Simulation summary

Task: estimate the HISS + one-dimensional multiphonon theory with HSE06 coupling result for silicon-site vanadium in 4H-SiC (quasi-cubic Si site, spin moment 1 μB in charge state 0 and 2 μB in charge state -1) (remark: other routes probably dominate; such values missed their lab check badly, and real capture can be far faster).
Answer: electron capture cross section by direct multiphonon emission at 300 K for the defect in charge state 0 3.9e-22 cm² and direct MPE hole capture cross section at 300 K (initial charge -1) 5.3e-22 cm²

Q: What does DD-r2SCAN + one-dimensional multiphonon theory with HSE06 coupling give for a fluorine interstitial in m-ZrO2 (N↑ − N↓ equivalent to 1 μB at q = 0 and 0 μB at q = -1, higher-lying local minimum at q = -1) (remark: the host also self-traps holes; from an extrapolated curve; near or past the s-wave limit, so it only shows fast capture; such values missed their lab check badly, and real capture can be far faster)?
A: The direct MPE hole capture cross section at 300 K (initial charge -1) is 3.4e-15 cm².

Task: estimate the HISS + one-dimensional multiphonon theory with HSE06 coupling result for an iridium interstitial in monoclinic HfO2 (P2_1/c) (N↑ − N↓ equivalent to 1 μB at q = 0 and 0 μB at q = -1, higher-lying local minimum at q = 0) (remark: one charge is never the lowest (negative U); such values missed their lab check badly, and real capture can be far faster).
Answer: electron capture cross section by direct multiphonon emission at 300 K for the defect in charge state 0 2.9e-18 cm²

Q: What does DD-r2SCAN + one-dimensional multiphonon theory with HSE06 coupling give for interstitial oxygen in alpha-quartz SiO2 (N↑ − N↓ equivalent to 1 μB at q = -1 and 0 μB at q = -2, higher-lying local minimum at q = -1) (remark: the repulsion is overstated; depends on where the coupling is taken; such values missed their lab check badly, and real capture can be far faster)?
A: The electron capture cross section by direct multiphonon emission at 300 K for the defect in charge state -1 is 3.4e-24 cm².

Q: What does HSE06 + one-dimensional multiphonon theory give for N on O's site next to a vacancy of O in InGaZnO4 (P2/m) (with its cations ordered, on the O site with 2 Ga + 2 Zn neighbours at a mean 1.99 Å and the O site with 2 Ga + 2 Zn neighbours at a mean 2.03 Å, net spin 1 μB at charge 0 and 0 μB at charge -1) (remark: one charge is never the lowest (negative U); such values missed their lab check badly, and real capture can be far faster)?
A: The electron capture cross section by direct multiphonon emission at 300 K for the defect in charge state 0 is 7.1e-16 cm², the electron capture cross section by direct multiphonon emission at 150 K for the defect in charge state 0 is 2.1e-17 cm², the electron capture cross section by direct multiphonon emission at 450 K for the defect in charge state 0 is 2.8e-15 cm², the nonradiative electron capture coefficient at 300 K, direct multiphonon emission, for a center initially in charge state 0 is 1.7e-08 cm³/s and the E_σ for electron capture near 300 K, initial charge state q = 0 is 0.10 eV.

Q: What does HSE06 + one-dimensional multiphonon theory give for an indium vacancy in bixbyite In2O3 (In sublattice position coordinated by 6 O atoms, mean separation 2.18 Å, total spin magnetization 1 μB (charge state -2), 0 μB (charge state -3), metastable state of the -2 defect) (remark: one charge is never the lowest (negative U); the carrier changes its orbital on the way; depends on where the coupling is taken; such values missed their lab check badly, and real capture can be far faster)?
A: The electron capture cross section by direct multiphonon emission at 300 K for the defect in charge state -2 is 1.7e-18 cm², the electron capture cross section by direct multiphonon emission at 150 K for the defect in charge state -2 is 2e-19 cm², the electron capture cross section by direct multiphonon emission at 450 K for the defect in charge state -2 is 4.4e-18 cm², the nonradiative electron capture coefficient at 300 K, direct multiphonon emission, for a center initially in charge state -2 is 4.2e-11 cm³/s and the E_σ for electron capture near 300 K, initial charge state q = -2 is 0.07 eV.

Q: What does DD-r2SCAN + one-dimensional multiphonon theory with HSE06 coupling give for interstitial nitrogen in hexagonal GaN (total magnetic moment 1 μB for q = +2 and 2 μB for q = +1) (remark: such values missed their lab check badly, and real capture can be far faster)?
A: The direct MPE hole capture cross section at 300 K (initial charge +1) is 1.8e-18 cm².

Q: What does HISS + one-dimensional multiphonon theory with HSE06 coupling give for nitrogen-site arsenic in β-Si3N4 (N sublattice position coordinated by 3 Si atoms, mean separation 1.74 Å, total spin magnetization 1 μB (charge state -1), 0 μB (charge state -2), metastable state of the -1 defect) (remark: one charge is never the lowest (negative U); depends on where the coupling is taken; such values missed their lab check badly, and real capture can be far faster)?
A: The electron capture cross section by direct multiphonon emission at 300 K for the defect in charge state -1 is 6.3e-20 cm².

Task: estimate the HISS + one-dimensional multiphonon theory with HSE06 coupling result for a vacancy of Ge next to interstitial H in diamond-cubic Ge (Fd-3m) (net spin 1 μB at charge 0 and 0 μB at charge -1) (remark: the spin is unsure; a lower electronic state was found; from an extrapolated curve; near or past the s-wave limit, so it only shows fast capture; such values missed their lab check badly, and real capture can be far faster).
Answer: direct MPE hole capture cross section at 300 K (initial charge -1) 5.8e-14 cm²

Q: What does HISS + one-dimensional multiphonon theory with HSE06 coupling give for a vacancy of Zr in HfZrO4 (Pc) (net spin 1 μB at charge -1 and 0 μB at charge -2) (remark: the host also self-traps holes; from an extrapolated curve; near or past the s-wave limit, so it only shows fast capture; such values missed their lab check badly, and real capture can be far faster)?
A: The direct MPE hole capture cross section at 300 K (initial charge -2) is 2.8e-14 cm².

Q: What does DD-r2SCAN + one-dimensional multiphonon theory with HSE06 coupling give for silicon-site zinc in sinoite (Si2N2O) (N↑ − N↓ equivalent to 2 μB at q = 0 and 1 μB at q = -1, higher-lying local minimum at q = -1) (remark: from an extrapolated curve; near or past the s-wave limit, so it only shows fast capture; such values missed their lab check badly, and real capture can be far faster)?
A: The direct MPE hole capture cross section at 300 K (initial charge -1) is 7.4e-16 cm².

Q: What does DD-r2SCAN + one-dimensional multiphonon theory with HSE06 coupling give for oxygen-site sulfur in α-Al2O3 (total magnetic moment 0 μB for q = +2 and 1 μB for q = +1) (remark: one charge is never the lowest (negative U); a lower electronic state was found; one vibration describes it poorly; such values missed their lab check badly, and real capture can be far faster)?
A: The direct MPE hole capture cross section at 300 K (initial charge +1) is 1.3e-17 cm².

Task: estimate the HISS + one-dimensional multiphonon theory with HSE06 coupling result for the chlorine-antimony pair (Cl_i–Sb_Si) in Si-I (N↑ − N↓ equivalent to 1 μB at q = +1 and 0 μB at q = 0, higher-lying local minimum at q = 0) (remark: one charge is never the lowest (negative U); the pair isn't bound at some charges; one vibration describes it poorly; from an extrapolated curve; other routes probably dominate; near or past the s-wave limit, so it only shows fast capture; such values missed their lab check badly, and real capture can be far faster).
Answer: electron capture cross section by direct multiphonon emission at 300 K for the defect in charge state +1 5.4e-14 cm²

Q: What does r2SCAN + one-dimensional multiphonon theory with HSE06 coupling give for a phosphorus vacancy in cubic InP (F-43m) (total magnetic moment 1 μB for q = +2 and 0 μB for q = +1) (remark: one charge is never the lowest (negative U); one vibration describes it poorly; one charge would lose its carrier to a band; such values missed their lab check badly, and real capture can be far faster)?
A: The direct MPE hole capture cross section at 300 K (initial charge +1) is 1.8e-21 cm².

Q: What does r2SCAN + one-dimensional multiphonon theory with HSE06 coupling give for a boron interstitial in zinc blende Si0.5Ge0.5 (ordered alloy, total magnetic moment 1 μB for q = 0 and 0 μB for q = -1, metastable configuration for q = 0) (remark: one charge is never the lowest (negative U); from an extrapolated curve; other routes probably dominate; near or past the s-wave limit, so it only shows fast capture; such values missed their lab check badly, and real capture can be far faster)?
A: The direct MPE hole capture cross section at 300 K (initial charge -1) is 2.9e-13 cm².